Simulation summary

We ran HSE06 on a substitutional Ag impurity at the Hf site (Ag_Hf) in ordered Hf0.5Zr0.5O2 (Pc, no. 7) (polar orthorhombic phase, Hf and Zr on alternating (001) planes, +1 charge state, spin S = 1, ≈C1 symmetry) (remark: a lower, rearranged state exists) and found that its combined contribution of all silver atoms to the net spin magnetisation is 0.07 electrons, its combined contribution of all hafnium atoms to the net spin magnetisation is -0.02 electrons, its combined contribution of all oxygen atoms to the net spin magnetisation is 1.99 electrons and its combined contribution of all zirconium atoms to the net spin magnetisation is -0.04 electrons.